First-principles data

orthorhombic ZnRbBrCl2 in Pnma, gap: G0W0 by the Bethe-Salpeter equation (on r²SCAN's bands, from G0W0's gap) -> computed E_opt (lowest bright exciton, QP gap from G0W0) 5.15 eV
monoclinic Ga4KRb3O8 in P21/c by r²SCAN+rVV10 -> volume 15.7 Å³ per atom
SrTa2O6 in P-31m by r2SCAN meta-GGA -> rigidity modulus 47 GPa, E-modulus 123 GPa
MgNiP2O7 in P1 by r²SCAN+U -> formation energy -2.46 eV/atom
orthorhombic WTiBaO6 in Pmc21 by r²SCAN+rVV10 -> total magnetic moment per atom 0.00 μB per atom
orthorhombic Cd4AgBa9Sb9 in Pmc21 by HSE06 hybrid DFT -> computed energy band gap 0.50 eV
cubic Au2MgY in Fm-3m, (3 3 1)-oriented surface by r2SCAN meta-GGA -> workfunction 3.57 eV
orthorhombic BiPdNiCs4P3 in Amm2 by r2SCAN meta-GGA -> rigidity modulus 9 GPa, E-modulus 22 GPa
orthorhombic Mg2AsN3 in Cmc21 by r2SCAN meta-GGA -> density ρ 3.83 g/cm³, decomposition energy ΔE_d (compound minus competing phases) -139 meV atom⁻¹, E_coh per atom 4.10 eV/atom
tetragonal Ga2GeTe in I-42d by r²SCAN+rVV10 -> κ_L along a at 300 K (BTE, r2SCAN) 11.05 W/mK, r2SCAN lattice thermal conductivity κ_L in the b direction at 300 K from the phonon Boltzmann equation 11.05 W/mK, lattice thermal conductivity along [001] at 300 K obtained by solving the BTE with r2SCAN force constants 9.56 W/mK, MFP below which phonons contribute 50% of κ_lat at 300 K (r²SCAN, BTE) 90.9 nm, isotopically pure average lattice thermal conductivity at 300 K (r2SCAN, BTE) 10.88 W/mK, τ_4ph⁻¹/τ_tot⁻¹ for heat-carrying modes (r2SCAN-BTE, T = 300 K) 10.9 %
NaGa(BO3)F in P-6 by HSE06 hybrid DFT -> computed minimum direct band gap 6.60 eV
monoclinic AlAsO4 in P2/c by TASK -> computed min. direct gap minus E_g (TASK mGGA) 0.00 eV
tetragonal YTlTe4 in P4/mcc by G₀W₀@r²SCAN -> G0W0 Fermi surface complexity factor for electrons 9.3, smallest principal electron effective mass (G₀W₀) 0.32 mₑ, m_e* (G0W0, heaviest direction) 1.22 mₑ, assured electron complexity factor (G0W0) 9.3, assured conduction-band density of states effective mass in the G0W0 approximation 1.89 mₑ
cubic Nb4ZnSe8 in F-43m by r²SCAN+rVV10 -> total magnetic moment per atom 0.00 μB per atom
AlSi6As in P3m1 by derived from Boltzmann transport at a constant relaxation time (r²SCAN's bands fitted to HSE06's, with spin-orbit coupling), and from Boltzmann transport with scattering in proportion to the density of states (r²SCAN's bands fitted to HSE06's, with spin-orbit coupling) -> thermopower of the undoped material at 300 K on which the two transport models agree -146 μV K⁻¹
orthorhombic Ba4K3Sb3O in Cmcm by r2SCAN meta-GGA -> density ρ 4.12 g/cm³, E_coh per atom 3.11 eV/atom
trigonal ZnSrSiS4 in P31 by r²SCAN+rVV10 -> density ρ 3.23 g/cm³, decomposition energy ΔE_d (compound minus competing phases) 22 meV atom⁻¹, E_coh per atom 4.31 eV/atom
monoclinic Be7SiN6 in Cm, temperature: 300 by Boltzmann equation in PET-MAD, on a structure that the potential relaxed and DFT didn't -> Tr(κ_L)/3 at 300 K (BTE, ML interatomic potential) 21.14 W/mK, maximum directional lattice thermal conductivity κ_lat at T = 300 K (BTE with MLIP force constants) 23.81 W/mK, lattice contribution to the thermal conductivity at 300 K, minimized over direction (Boltzmann equation, ML interatomic potential) 17.86 W/mK, MLIP-based Boltzmann-transport lattice thermal conductivity anisotropy (highest/lowest direction) at 300 K 1.33, average lattice thermal conductivity without isotope scattering at 300 K from the Boltzmann transport equation with a machine-learned interatomic potential 21.18 W/mK, average phonon broadening relative to mode frequency at 300 K from the BTE with a machine-learning force field 1.01 %
trigonal YHo5N4 in P-3m1 by r2SCAN meta-GGA (remark: 4f moments left out; the magnetic order is undecided) -> total magnetic moment per atom 0.11 μB per atom
HgTiO3 in R-3c by r2SCAN meta-GGA -> total magnetic moment per atom 0.00 μB per atom
AgBS2 in Ima2 by HSE06 hybrid DFT -> computed energy band gap 2.05 eV
ScInN2 in P-6m2 by r2SCAN meta-GGA -> density ρ 5.54 g/cm³, decomposition energy ΔE_d (compound minus competing phases) 159 meV atom⁻¹, E_coh per atom 4.98 eV/atom
SmNiH4 in Cmcm by r2SCAN meta-GGA (remark: 4f levels left out) -> computed energy band gap 0.00 eV
Li2LuScCO2 in P21/m by HISS -> computed E_g (HISS) 1.70 eV, computed excess of the smallest direct bandgap over the fundamental bandgap at the HISS level 0.01 eV
tetragonal AlZn2CuS4 in I-4 by DD-r²SCANH with spin-orbit coupling -> lowest direct band-to-band transition energy minus band gap in DD-r2SCANH 0.00 eV
perovskite CuRbF3 in I4/mcm by HSE06 hybrid DFT -> computed energy band gap 4.63 eV
tetragonal AlCuLi4Si2 in P-4m2 by r2SCAN meta-GGA -> total magnetic moment per atom 0.00 μB per atom
monoclinic Zn4Si8O23B2 in C2 by r2SCAN meta-GGA -> volume 14.3 Å³ per atom
tetragonal Cu4TlRbCs2Ge4Se12 in P4cc by HSE06 hybrid DFT -> formation energy -0.58 eV/atom
monoclinic BiAsO4 in C2/c by r²SCAN+rVV10 -> bulk modulus K 151 GPa
tetragonal LaSbS4 in I41/a by r2SCAN meta-GGA -> computed Kane energy E_P of the lowest direct interband transition 0.00 eV
tetragonal ZrBi2O4F2 in I4/mmm by HSE06 hybrid DFT -> formation energy -2.34 eV/atom